Ni$_{6}$In$_{2}$C (Fm-3m, #225), (111) slab, 17.3 Å thick film by HSE06 (remark: doubtful: it includes the strain energy of another functional's geometry) → surface energy per unit area 1.47 J/m²
Ba$_{2}$Sr$_{6}$Ca (C2/m, #12), (110) slab, 10.8 Å thick film by optPBE-vdW (remark: doubtful: it includes the strain energy of another functional's geometry) → surface energy per unit area 0.43 J/m²
ordered W$_{0.8}$Mo$_{0.2}$Si$_{2}$ (C2/m, #12), (100) slab, 8.3 Å thick film by MACE-MPA-0 (machine-learned potential) → surface energy per unit area 2.32 J/m²
SrOsO$_{3}$ (C2/m, #12), (001) slab, 4.1 Å thick film by r2SCAN+rVV10 → surface energy per unit area 1.09 J/m²
fluorite-type PtIn$_{2}$, (311) slab, 5.8 Å thick film by N12 (remark: doubtful: it includes the strain energy of another functional's geometry) → surface energy per unit area 1.04 J/m²
Ca$_{2}$PtAu (P2$_{1}$/m, #11), (010) slab, 8.8 Å thick film by optB88-vdW (remark: doubtful: it includes the strain energy of another functional's geometry) → surface energy per unit area 0.99 J/m²
Pb$_{3}$SnS$_{4}$ (P2$_{1}$/m, #11), (010) slab, 6.2 Å thick film by LDA (remark: doubtful: it includes the strain energy of another functional's geometry) → surface energy per unit area 0.52 J/m²
CoPt2O6 (P-31m), (10-10) surface, 13.2 Å film by PBEsol (remark: doubtful) → surface energy per unit area 2.33 J/m²
ZrPd$_{2}$Al$_{5}$ (I4/mmm, #139), (100) slab, 8.2 Å thick film by r2SCAN+D3(BJ)-ATM → surface energy per unit area 1.93 J/m²
RbNbCl$_{6}$ (R-3m, #166), (11-20) slab, 19.2 Å thick film by HSE06 → surface energy per unit area 0.01 J/m²
PdSn (P6$_{3}$/mmc, #194), (10-10) slab, 3.5 Å thick film by HSE06 (remark: doubtful: it includes the strain energy of another functional's geometry) → surface energy per unit area 0.94 J/m²
Ca2VO4 (Pbam), (010) surface, 13.7 Å film by PBEsol → surface energy per unit area 1.31 J/m²
Sr2CaAg6 (P6/mmm), (10-10) surface, 14.1 Å film by r2SCAN → surface energy per unit area 0.78 J/m²
Nb$_{8}$Co (I4/mmm, #139), (100) slab, 9.6 Å thick film by PET-OMat-S (machine-learned potential) → surface energy per unit area 2.37 J/m²
YInSe$_{2}$ (R3m, #160), (11-20) slab, 6.1 Å thick film by HISS (remark: doubtful: it includes the strain energy of another functional's geometry) → surface energy per unit area 0.58 J/m²
NiAg$_{2}$Cu$_{4}$ (R3m, #160), (11-20) slab, 4.0 Å thick film by HSEsol (remark: doubtful: it includes the strain energy of another functional's geometry) → surface energy per unit area 1.27 J/m²
CaRuP (P4/nmm), (100) surface, 12.1 Å film by HSE12 (remark: doubtful: it includes the strain energy of another functional's geometry) → surface energy per unit area 1.23 J/m²
PtSnTe (Pca2$_{1}$, #29), (100) slab, 9.7 Å thick film by r2SCAN → surface energy per unit area 0.83 J/m²
Mg$_{3}$Sc$_{3}$Pd$_{2}$Au (P-62m, #189), (10-10) slab, 12.4 Å thick film by r2SCAN+SOC (remark: doubtful: it includes the strain energy of another functional's geometry) → surface energy per unit area 1.26 J/m²
UFeSi (Pnma, #62), (010) slab, 7.7 Å thick film by r2SCAN (remark: doubtful) → surface energy per unit area 1.77 J/m²
B$_{4}$PAs$_{2}$Sb (Cm, #8), (010) slab, 6.8 Å thick film by r2SCAN → surface energy per unit area 1.45 J/m²
Y$_{8}$FeGa$_{2}$ (C2/m, #12), (100) slab, 8.5 Å thick film by HSE03 (remark: doubtful: it includes the strain energy of another functional's geometry) → surface energy per unit area 1.15 J/m²
SrVCoP2 (I-4m2), (100) surface, 7.6 Å film by MACE-MPA-0 (machine-learned potential) → surface energy per unit area 1.31 J/m²
MgCd4Se2Te3 (Cm), (010) surface, 8.9 Å film by r2SCAN → surface energy per unit area 0.31 J/m²
ScIrO$_{4}$ (P2$_{1}$/c, #14), (001) slab, 10.5 Å thick film by HSE06 (remark: doubtful: it includes the strain energy of another functional's geometry) → surface energy per unit area 1.21 J/m²
Sr$_{3}$Al$_{2}$O$_{6}$ (tristrontium aluminate) (I4/mmm, #139), (101) slab, 3.7 Å thick film by r2SCAN → surface energy per unit area 1.03 J/m²
Ti$_{5}$MnRh$_{4}$ (P4/mmm, #123), (110) slab, 4.2 Å thick film by PBEsol → surface energy per unit area 2.23 J/m²
TiPt (P4/mmm, #123), (110) slab, 9.8 Å thick film by PBEsol → surface energy per unit area 2.46 J/m²
LaRhNiSi$_{2}$ (I-4m2, #119), (100) slab, 6.1 Å thick film by r2SCAN → surface energy per unit area 1.50 J/m²
Au$_{8}$Ag (I4/mmm, #139), (110) slab, 6.1 Å thick film by r2SCAN+SOC (remark: doubtful: it includes the strain energy of another functional's geometry) → surface energy per unit area 1.09 J/m²
RhPd4Ni4 (I4/mmm), (110) surface, 11.2 Å film by PET-OMat-S (machine-learned potential) → surface energy per unit area 1.59 J/m²
GaAl$_{3}$BAs$_{5}$ (Imm2, #44), (100) slab, 5.8 Å thick film by PET-MAD-S 1.6 (machine-learned potential) → surface energy per unit area 0.85 J/m²